## gaseous 1-C4F8, name: octafluoro-1-butene
G0W0@ωB97X-D3(BJ)//ωB97X-D3(BJ) results
binding energy of occupied level 7 (counted from the highest, with levels of like energy grouped): 17.3 eV
binding energy of occupied level 8 (counted from the highest, with levels of like energy grouped): 17.6 eV
binding energy of occupied level 9 (counted from the highest, with levels of like energy grouped): 19.4 eV
binding energy of occupied level 10 (counted from the highest, with levels of like energy grouped): 19.5 eV
binding energy of occupied level 11 (counted from the highest, with levels of like energy grouped): 19.9 eV

## gaseous SiMe(OMe)3, name: trimethoxy(methyl)silane
G0W0@ωB97X-D3(BJ)//ωB97X-D3(BJ) results
binding energy of occupied level 7 (counted from the highest, with levels of like energy grouped): 14.2 eV
binding energy of occupied level 8 (counted from the highest, with levels of like energy grouped): 15.1 eV
binding energy of occupied level 9 (counted from the highest, with levels of like energy grouped): 15.3 eV
binding energy of occupied level 10 (counted from the highest, with levels of like energy grouped): 15.5 eV
binding energy of occupied level 11 (counted from the highest, with levels of like energy grouped): 15.9 eV
binding energy of occupied level 12 (counted from the highest, with levels of like energy grouped): 16.6 eV

## gaseous CuCl(NMe3), name: chloro(trimethylamine)copper
G0W0@ωB97X-D3(BJ)//ωB97X-D3(BJ) results
remark: not checked against measurements
binding energy of occupied level 7 (counted from the highest, with levels of like energy grouped): 14.3 eV
binding energy of occupied level 8 (counted from the highest, with levels of like energy grouped): 14.6 eV
binding energy of occupied level 9 (counted from the highest, with levels of like energy grouped): 15.4 eV
binding energy of occupied level 10 (counted from the highest, with levels of like energy grouped): 17.3 eV
binding energy of occupied level 11 (counted from the highest, with levels of like energy grouped): 17.8 eV
binding energy of occupied level 12 (counted from the highest, with levels of like energy grouped): 21.3 eV

## gaseous ZrF(NMe2)2, name: bis(dimethylamido)fluorozirconium
G0W0@ωB97X-D3(BJ)//ωB97X-D3(BJ) results
remark: not checked against measurements
binding energy of occupied level 7 (counted from the highest, with levels of like energy grouped): 13.4 eV
binding energy of occupied level 8 (counted from the highest, with levels of like energy grouped): 13.8 eV
binding energy of occupied level 9 (counted from the highest, with levels of like energy grouped): 14.0 eV
binding energy of occupied level 10 (counted from the highest, with levels of like energy grouped): 14.0 eV
binding energy of occupied level 11 (counted from the highest, with levels of like energy grouped): 14.1 eV
binding energy of occupied level 12 (counted from the highest, with levels of like energy grouped): 15.2 eV

## gaseous iBu, name: isobutyl radical
G0W0@ωB97X-D3(BJ)//ωB97X-D3(BJ) results
remark: not checked against measurements
binding energy of occupied level 7 (counted from the highest, with levels of like energy grouped): 15.2 eV
binding energy of occupied level 8 (counted from the highest, with levels of like energy grouped): 15.6 eV
binding energy of occupied level 9 (counted from the highest, with levels of like energy grouped): 15.9 eV
binding energy of occupied level 10 (counted from the highest, with levels of like energy grouped): 18.6 eV
binding energy of occupied level 11 (counted from the highest, with levels of like energy grouped): 18.9 eV
binding energy of occupied level 12 (counted from the highest, with levels of like energy grouped): 21.4 eV

## gaseous MoO(acac)2, name: bis(acetylacetonato)oxomolybdenum
G0W0@ωB97X-D3(BJ)//ωB97X-D3(BJ) results
remark: not checked against measurements
binding energy of occupied level 7 (counted from the highest, with levels of like energy grouped): 11.4 eV
binding energy of occupied level 8 (counted from the highest, with levels of like energy grouped): 11.8 eV
binding energy of occupied level 9 (counted from the highest, with levels of like energy grouped): 12.1 eV
binding energy of occupied level 10 (counted from the highest, with levels of like energy grouped): 12.1 eV
binding energy of occupied level 11 (counted from the highest, with levels of like energy grouped): 12.4 eV
binding energy of occupied level 12 (counted from the highest, with levels of like energy grouped): 12.8 eV

## gaseous MoFCl5, name: pentachlorofluoromolybdenum
G0W0@ωB97X-D3(BJ)//ωB97X-D3(BJ) results
remark: not checked against measurements
binding energy of occupied level 7 (counted from the highest, with levels of like energy grouped): 13.9 eV
binding energy of occupied level 8 (counted from the highest, with levels of like energy grouped): 14.6 eV
binding energy of occupied level 9 (counted from the highest, with levels of like energy grouped): 15.0 eV
binding energy of occupied level 10 (counted from the highest, with levels of like energy grouped): 15.4 eV
binding energy of occupied level 11 (counted from the highest, with levels of like energy grouped): 16.1 eV
binding energy of occupied level 12 (counted from the highest, with levels of like energy grouped): 17.1 eV

## gaseous PH2(OEt), name: ethoxyphosphine
G0W0@ωB97X-D3(BJ)//ωB97X-D3(BJ) results
binding energy of occupied level 7 (counted from the highest, with levels of like energy grouped): 14.8 eV
binding energy of occupied level 8 (counted from the highest, with levels of like energy grouped): 16.6 eV
binding energy of occupied level 9 (counted from the highest, with levels of like energy grouped): 16.8 eV

## gaseous GeCl2Br, name: bromodichlorogermyl radical
G0W0@ωB97X-D3(BJ)//ωB97X-D3(BJ) results
remark: not checked against measurements
binding energy of occupied level 7 (counted from the highest, with levels of like energy grouped): 13.4 eV
binding energy of occupied level 8 (counted from the highest, with levels of like energy grouped): 13.7 eV
binding energy of occupied level 9 (counted from the highest, with levels of like energy grouped): 14.0 eV
binding energy of occupied level 10 (counted from the highest, with levels of like energy grouped): 14.0 eV
binding energy of occupied level 11 (counted from the highest, with levels of like energy grouped): 14.4 eV
binding energy of occupied level 12 (counted from the highest, with levels of like energy grouped): 17.5 eV

## gaseous Mo(PMe3), name: (trimethylphosphine)molybdenum
G0W0@ωB97X-D3(BJ)//ωB97X-D3(BJ) results
remark: not checked against measurements; a ground state's spin is unsure
binding energy of occupied level 7 (counted from the highest, with levels of like energy grouped): 12.4 eV
binding energy of occupied level 8 (counted from the highest, with levels of like energy grouped): 14.3 eV
binding energy of occupied level 9 (counted from the highest, with levels of like energy grouped): 14.7 eV
binding energy of occupied level 10 (counted from the highest, with levels of like energy grouped): 15.4 eV
binding energy of occupied level 11 (counted from the highest, with levels of like energy grouped): 15.8 eV
binding energy of occupied level 12 (counted from the highest, with levels of like energy grouped): 18.3 eV

## gaseous MoO2FCl, name: chlorofluorodioxomolybdenum
G0W0@ωB97X-D3(BJ)//ωB97X-D3(BJ) results
remark: not checked against measurements
binding energy of occupied level 7 (counted from the highest, with levels of like energy grouped): 14.6 eV
binding energy of occupied level 8 (counted from the highest, with levels of like energy grouped): 15.5 eV
binding energy of occupied level 9 (counted from the highest, with levels of like energy grouped): 15.9 eV
binding energy of occupied level 10 (counted from the highest, with levels of like energy grouped): 16.6 eV
binding energy of occupied level 11 (counted from the highest, with levels of like energy grouped): 17.3 eV
binding energy of occupied level 12 (counted from the highest, with levels of like energy grouped): 25.5 eV

## gaseous CrCp(OH), name: (cyclopentadienyl)(hydroxo)chromium
G0W0@ωB97X-D3(BJ)//ωB97X-D3(BJ) results
remark: not checked against measurements
binding energy of occupied level 7 (counted from the highest, with levels of like energy grouped): 10.9 eV
binding energy of occupied level 8 (counted from the highest, with levels of like energy grouped): 11.6 eV
binding energy of occupied level 9 (counted from the highest, with levels of like energy grouped): 13.3 eV
binding energy of occupied level 10 (counted from the highest, with levels of like energy grouped): 13.6 eV
binding energy of occupied level 11 (counted from the highest, with levels of like energy grouped): 14.0 eV
binding energy of occupied level 12 (counted from the highest, with levels of like energy grouped): 15.5 eV

## gaseous ZrF4(PH3), name: tetrafluoro(phosphine)zirconium
G0W0@ωB97X-D3(BJ)//ωB97X-D3(BJ) results
remark: not checked against measurements
binding energy of occupied level 7 (counted from the highest, with levels of like energy grouped): 15.8 eV
binding energy of occupied level 8 (counted from the highest, with levels of like energy grouped): 22.4 eV
binding energy of occupied level 9 (counted from the highest, with levels of like energy grouped): 34.9 eV
binding energy of occupied level 10 (counted from the highest, with levels of like energy grouped): 35.9 eV
binding energy of occupied level 11 (counted from the highest, with levels of like energy grouped): 40.0 eV

## gaseous WO(NH2)2, name: diamidooxotungsten
G0W0@ωB97X-D3(BJ)//ωB97X-D3(BJ) results
remark: not checked against measurements
binding energy of occupied level 7 (counted from the highest, with levels of like energy grouped): 14.5 eV
binding energy of occupied level 8 (counted from the highest, with levels of like energy grouped): 15.2 eV
binding energy of occupied level 9 (counted from the highest, with levels of like energy grouped): 17.3 eV
binding energy of occupied level 10 (counted from the highest, with levels of like energy grouped): 26.8 eV
binding energy of occupied level 11 (counted from the highest, with levels of like energy grouped): 27.6 eV

## gaseous IrO(OH)2, name: dihydroxooxoiridium
G0W0@ωB97X-D3(BJ)//ωB97X-D3(BJ) results
remark: not checked against measurements
binding energy of occupied level 7 (counted from the highest, with levels of like energy grouped): 12.9 eV
binding energy of occupied level 8 (counted from the highest, with levels of like energy grouped): 13.3 eV
binding energy of occupied level 9 (counted from the highest, with levels of like energy grouped): 14.7 eV
binding energy of occupied level 10 (counted from the highest, with levels of like energy grouped): 15.2 eV
binding energy of occupied level 11 (counted from the highest, with levels of like energy grouped): 15.5 eV
binding energy of occupied level 12 (counted from the highest, with levels of like energy grouped): 15.9 eV

## gaseous IrH2Cl, name: chlorodihydridoiridium
G0W0@ωB97X-D3(BJ)//ωB97X-D3(BJ) results
remark: not checked against measurements
binding energy of occupied level 7 (counted from the highest, with levels of like energy grouped): 24.5 eV

## gaseous Se(vinyl), name: vinylselenium
G0W0@ωB97X-D3(BJ)//ωB97X-D3(BJ) results
remark: not checked against measurements
binding energy of occupied level 7 (counted from the highest, with levels of like energy grouped): 14.9 eV
binding energy of occupied level 8 (counted from the highest, with levels of like energy grouped): 16.3 eV
binding energy of occupied level 9 (counted from the highest, with levels of like energy grouped): 18.9 eV
binding energy of occupied level 10 (counted from the highest, with levels of like energy grouped): 21.4 eV
binding energy of occupied level 11 (counted from the highest, with levels of like energy grouped): 22.2 eV
binding energy of occupied level 12 (counted from the highest, with levels of like energy grouped): 25.2 eV

## gaseous SiF4(NH3), name: amminetetrafluorosilicon
G0W0@ωB97X-D3(BJ)//ωB97X-D3(BJ) results
binding energy of occupied level 7 (counted from the highest, with levels of like energy grouped): 17.9 eV
binding energy of occupied level 8 (counted from the highest, with levels of like energy grouped): 19.2 eV

## gaseous CH2F2, name: difluoromethane
G0W0@ωB97X-D3(BJ)//ωB97X-D3(BJ) results
binding energy of occupied level 7 (counted from the highest, with levels of like energy grouped): 19.4 eV

## gaseous TiCp, name: (cyclopentadienyl)titanium
G0W0@ωB97X-D3(BJ)//ωB97X-D3(BJ) results
remark: not checked against measurements; a ground state's spin is unsure
binding energy of occupied level 7 (counted from the highest, with levels of like energy grouped): 14.0 eV
binding energy of occupied level 8 (counted from the highest, with levels of like energy grouped): 17.8 eV
binding energy of occupied level 9 (counted from the highest, with levels of like energy grouped): 18.3 eV
binding energy of occupied level 10 (counted from the highest, with levels of like energy grouped): 22.8 eV
binding energy of occupied level 11 (counted from the highest, with levels of like energy grouped): 27.2 eV

## gaseous HfF4(AsH3), name: (arsine)tetrafluorohafnium
G0W0@ωB97X-D3(BJ)//ωB97X-D3(BJ) results
remark: not checked against measurements
binding energy of occupied level 7 (counted from the highest, with levels of like energy grouped): 15.9 eV
binding energy of occupied level 8 (counted from the highest, with levels of like energy grouped): 22.1 eV
binding energy of occupied level 9 (counted from the highest, with levels of like energy grouped): 35.5 eV
binding energy of occupied level 10 (counted from the highest, with levels of like energy grouped): 36.3 eV

## gaseous Ga(vinyl)2, name: divinylgallium
G0W0@ωB97X-D3(BJ)//ωB97X-D3(BJ) results
remark: not checked against measurements
binding energy of occupied level 7 (counted from the highest, with levels of like energy grouped): 12.8 eV
binding energy of occupied level 8 (counted from the highest, with levels of like energy grouped): 13.8 eV
binding energy of occupied level 9 (counted from the highest, with levels of like energy grouped): 14.5 eV
binding energy of occupied level 10 (counted from the highest, with levels of like energy grouped): 15.7 eV
binding energy of occupied level 11 (counted from the highest, with levels of like energy grouped): 18.6 eV
binding energy of occupied level 12 (counted from the highest, with levels of like energy grouped): 18.9 eV

## gaseous HCO, name: formyl radical
G0W0@ωB97X-D3(BJ)//ωB97X-D3(BJ) results
remark: not checked against measurements
binding energy of occupied level 7 (counted from the highest, with levels of like energy grouped): 20.2 eV
binding energy of occupied level 8 (counted from the highest, with levels of like energy grouped): 21.1 eV
binding energy of occupied level 9 (counted from the highest, with levels of like energy grouped): 34.3 eV

## gaseous Mo(OH)2, name: dihydroxomolybdenum
G0W0@ωB97X-D3(BJ)//ωB97X-D3(BJ) results
remark: not checked against measurements
binding energy of occupied level 7 (counted from the highest, with levels of like energy grouped): 12.7 eV
binding energy of occupied level 8 (counted from the highest, with levels of like energy grouped): 16.1 eV
binding energy of occupied level 9 (counted from the highest, with levels of like energy grouped): 16.7 eV
binding energy of occupied level 10 (counted from the highest, with levels of like energy grouped): 29.9 eV